Simulation summary

With r2SCAN, we obtain for wurtzite GaN with Be on 6.25% of the cation sites and compensating vacancies on 2.08% of the N sites (stress-free, one quasi-random Ga45Be3N47 cell) (remark: not checked against measurements) a static relative permittivity ε_r normal to c at constant strain of 9.63 and a static dielectric tensor component ε_33 at fixed strain of 10.58.
With PBEsol, we obtain for wurtzite GaN doped with 41.7% Sc on the cation sites ((0001) film at -2% biaxial strain, one quasi-random Ga28Sc20N48 cell) (remark: not checked against measurements) a static relative permittivity ε_r normal to c at constant strain of 11.20 and a static dielectric tensor component ε_33 at fixed strain of 13.19.
Calculations on wurtzite AlN doped with 33.3% Sc on the cation sites ((0001) film at +1% biaxial strain, one quasi-random Al32Sc16N48 cell) with r2SCAN (remark: not checked against measurements) yield a static relative permittivity ε_r normal to c at constant strain of 9.59 and a static dielectric tensor component ε_33 at fixed strain of 13.76.
With LDA, we obtain for wurtzite Ga0.75Sc0.25N doped with 8.33% Lu on the cation sites (stress-free, one quasi-random Ga32Sc12Lu4N48 cell) (remark: not checked against measurements) a static relative permittivity ε_r normal to c at constant strain of 10.93 and a static dielectric tensor component ε_33 at fixed strain of 13.91.
With r2SCAN+rVV10, we obtain for Mg-Ta co-doped wurtzite AlN with 25% Mg and 12.5% Ta on the cation sites ((0001) film at +3% biaxial strain, one quasi-random Al30Mg12Ta6N48 cell) (remark: not checked against measurements) a static relative permittivity ε_r normal to c at constant strain of 9.39 and a static dielectric tensor component ε_33 at fixed strain of 13.29.
Calculations on Zn-Si co-doped wurtzite AlN with 16.7% Zn and 16.7% Si on the cation sites ((0001) film at -1% biaxial strain, one quasi-random Al32Zn8Si8N48 cell) with r2SCAN (remark: not checked against measurements) yield a static relative permittivity ε_r normal to c at constant strain of 8.35 and a static dielectric tensor component ε_33 at fixed strain of 9.58.
With r2SCAN+rVV10, we obtain for wurtzite Al0.67Sc0.33N doped with 16.7% In on the cation sites (stress-free, one quasi-random Al24Sc16In8N48 cell) a static relative permittivity ε_r normal to c at constant strain of 9.94 and a static dielectric tensor component ε_33 at fixed strain of 13.19.
Calculations on Mg-V co-doped wurtzite AlN with 16.7% Mg and 8.33% V on the cation sites (stress-free, one quasi-random Al36Mg8V4N48 cell) with PBEsol yield a static relative permittivity ε_r normal to c at constant strain of 9.91 and a static dielectric tensor component ε_33 at fixed strain of 11.90.
Calculations on Mg-Zr co-doped wurtzite Al0.75Sc0.25N with 4.17% Mg and 4.17% Zr on the cation sites (stress-free, one quasi-random Al32Sc12Zr2Mg2N48 cell) with r2SCAN+rVV10 yield a static relative permittivity ε_r normal to c at constant strain of 9.42 and a static dielectric tensor component ε_33 at fixed strain of 12.85.
With r2SCAN+rVV10, we obtain for wurtzite Al0.75Sc0.25N doped with 16.7% Y on the cation sites ((0001) film at +1% biaxial strain, one quasi-random Al28Sc12Y8N48 cell) (remark: not checked against measurements) a static relative permittivity ε_r normal to c at constant strain of 10.47 and a static dielectric tensor component ε_33 at fixed strain of 15.13.
With r2SCAN+rVV10, we obtain for wurtzite AlN with Ga on 33.3% of the cation sites (stress-free, one quasi-random Al32Ga16N48 cell) a static relative permittivity ε_r normal to c at constant strain of 8.32 and a static dielectric tensor component ε_33 at fixed strain of 9.51.
With PBEsol, we obtain for wurtzite GaN doped with 50% Y on the cation sites (stress-free, one quasi-random Ga24Y24N48 cell) (remark: not checked against measurements) a static relative permittivity ε_r normal to c at constant strain of 13.54 and a static dielectric tensor component ε_33 at fixed strain of 18.66.